Computed values

According to HSE06-D3(BJ)//r²SCAN+rVV10, the etch step (*Ge)GeF3 + HCl(g) → *GeH + GeClF3(g) (HCl breaking the last Ge-Ge back bond; once the site has reacted with 2 F2) on F-terminated Ge(111) with one F per top-layer Ge atom (cell area 1.25 nm²) (remark: not checked against measurements; a better way to the gas may need less; an adsorbed atom starts beneath the surface; other bonds change too) has an energy change on desorption of the gaseous product of 0.53 eV.

At the rev-vdW-DF2//r²SCAN+rVV10 level, the ligand transfer Cl* + SiI(CH3)3 → I* + SiCl(CH3)3, which hands I to a top Ni atom (originally bonded to 5 Cl) on (10-14) facet of NiCl2 (cell area 1.44 nm²) (remark: not checked against measurements; includes a rearrangement after desorption) shows an energy change on desorption of the gaseous product of -0.14 eV.

According to RPBE//r²SCAN+rVV10, the reaction N-H* + N-Ta(NH2)4* → (N)2Ta(NH2)3* + NH3 (condensation; following N-H* + TaCl5 → N-TaCl4* + HCl and then N-TaCl4* + NH3 → N-TaCl3(NH2)* + HCl and then N-TaCl3(NH2)* + NH3 → N-TaCl2(NH2)2* + HCl and then N-TaCl2(NH2)2* + NH3 → N-TaCl(NH2)3* + HCl and then N-TaCl(NH2)3* + NH3 → N-Ta(NH2)4* + HCl; the grafted Ta is bonded to one N of the surface) on AlN (10-10) surface, NH2:Al = 1:1 and H:N = 1:1 in the top layer, NH2 on Al and H on N (surface supercell of 0.93 nm²) (remark: not checked against measurements; a surface group had already gained or lost an atom, unlike in the equation; the starting fragment isn't quite the equation's) has a ΔE_des of the gaseous product of 0.29 eV.

According to rev-vdW-DF2//r²SCAN+rVV10, the etch step (*N)2SiF2 + HCl(g) + NH3(g) → (*N)SiClF2 + *NH + NH3(g) (HCl breaking the Si-N back bond, with NH3 as the proton's relay; once the site has reacted with 1 HF; the site also has a dative bond to *NH2) on β-Si3N4(0001) with 6.0 NH2 and 6.0 NH per nm² (1.50 nm² cell) (remark: not checked against measurements; a better way to the gas may need less; other bonds change too) has an E_des of the gaseous product of -0.05 eV.

At the r²SCAN+rVV10 level, the reaction O-H* + ZrCp(NMe2)3 → O-Zr(C5H5)(NMe2)2* + HNMe2 (first ligand exchange) on hydroxylated m-HfO2(-111) (2.3 terminal OH, 2.3 bridging OH and 2.3 H2O per nm²) (surface supercell of 1.31 nm²) (remark: not checked against measurements; includes a rearrangement after desorption) shows a ΔE_des of the gaseous product of -0.35 eV.

According to HSE06-D3(BJ)//r²SCAN+rVV10, the ligand transfer F* + Si(CH3)3(NMe2) → NMe2* + SiF(CH3)3, which hands NMe2 to a top In atom (originally bonded to 6 F) on InF3(01-12) (1.17 nm² cell) (remark: not checked against measurements; includes a rearrangement after desorption) has an energy change on desorption of the gaseous product of -0.09 eV.

At the ωB97M-V//r²SCAN+rVV10 level, the reaction O-H* + O-Ti(NMe2)3* → (O)2Ti(NMe2)2* + HNMe2 (later ligand exchange; following O-H* + Ti(NMe2)4 → O-Ti(NMe2)3* + HNMe2; the grafted Ti is bonded to one O and one OH of the surface) on La2O3 (0001) (hexagonal, hydroxylated, 10.0 OH/nm²) (surface supercell of 1.20 nm²) (remark: not checked against measurements; includes a rearrangement after desorption; other bonds change too) shows a ΔE_des of the gaseous product of -0.16 eV.

At the rev-vdW-DF2//r²SCAN+rVV10 level, the etch step (*Si)SiF3 + Cl(g) → *Si• + SiClF3(g) (Cl• breaking the last Si-Si back bond; once the site has reacted with 2 F2) on F-terminated Si(111) with one F per top-layer Si atom (cell area 1.15 nm²) (remark: not checked against measurements; an adsorbed atom starts beneath the surface; its electronic state is in doubt) shows an energy change on desorption of the gaseous product of 0.31 eV.

At the RPBE//r²SCAN+rVV10 level, the etch step *NH2 + *NH → *N + NH3(g) (NH3 forming from NH2 and a neighbouring NH; once the site has reacted with 3 HF) on clean (100) surface of TiN (cell area 1.16 nm²) (remark: not checked against measurements; a better way to the gas may need less; its electronic state is in doubt; the reference surface relaxed to a lower form) shows an energy change on desorption of the gaseous product of 0.91 eV.

At the RPBE//r²SCAN+rVV10 level, the etch step (*O)3SiF + HF(g) + NH3(g) → (*O)2SiF2 + *OH + NH3(g) (HF breaking the Si-O back bond, with NH3 as the proton's relay) on amorphous SiO2 (4.1 OH/nm²) (Si site with initial d(Si–F) = 1.59 Å and d(Si–O) = 1.60, 1.63, 1.63 Å, 1.45 nm² supercell) (remark: not checked against measurements; a better way to the gas may need less; one patch of a glass that a learned potential made; one site of one small amorphous model; the reference surface relaxed to a lower form; the surface is metastable, as it has a lower form) shows an energy change on desorption of the gaseous product of 0.41 eV.

According to RPBE//r²SCAN+rVV10, the reaction O-H* + HfCl4 → O-HfCl3* + HCl (first ligand exchange) on chlorinated α-Al2O3(0001) with surface densities of 5.1 nm⁻² terminal Cl and 5.1 nm⁻² bridging OH (simulation cell of area 1.37 nm²) (remark: not checked against measurements; includes a rearrangement after desorption) has an energy required to desorb the gaseous product of -1.05 eV.

According to rev-vdW-DF2//r²SCAN+rVV10, the etch step (*N)(*O)2Si(OH) + H2O(g) + H2O(g) → (*N)(*O)Si(OH)2 + *OH + H2O(g) (H2O breaking the Si-O back bond, with a second H2O as the proton's relay) on amorphous Si2N2O with 1.7 NH2, 3.4 OH and 3.4 NH per nm² (at the Si that starts bonded to O at 1.62, O at 1.63, O at 1.63 and N at 1.71 Å, whose 1.63 Å bond breaks, 1.18 nm² cell) (remark: not checked against measurements; a better way to the gas may need less; its edge-sharing tetrahedra may be unusually reactive; one patch of a glass that a learned potential made; one site of one small amorphous model; the surface is metastable, as it has a lower form) has an E_des of the gaseous product of 1.03 eV.

According to HSE06-D3(BJ)//r²SCAN+rVV10, the reaction CH3* + H* → CH4(g) (recombinative desorption) at facing atoms of two dimer rows (Si-CH3 and Ge-H) on otherwise clean Si(001)-2×1 (2.36 nm² cell) (remark: not checked against measurements; a bare dimer is flat rather than buckled in some state; a structure isn't fully relaxed; includes a rearrangement after desorption) has an energy required to desorb the gaseous product of -0.40 eV.

According to RPBE//r²SCAN+rVV10, the reaction NH2* + H2O2 → OOH* + NH3 (surface group's replacement) on (10-10) face of GaN with all outermost Ga singly NH2-terminated and all outermost N singly H-terminated (simulation cell of area 0.99 nm²) (remark: not checked against measurements; includes a rearrangement after desorption) has an energy required to desorb the gaseous product of -1.21 eV.

At the RPBE//r²SCAN+rVV10 level, the etch step *Ru + *OH + HCl(g) → *Ru-Cl + H2O(g) (HCl turning OH into H2O; once the site has reacted with 1 HCl) on clean (110) surface of RuO2 (cell area 1.18 nm²) (remark: not checked against measurements; a better way to the gas may need less; its electronic state is in doubt; r2SCAN+rVV10's magnetism here may be an artefact) shows an energy change on desorption of the gaseous product of 1.44 eV.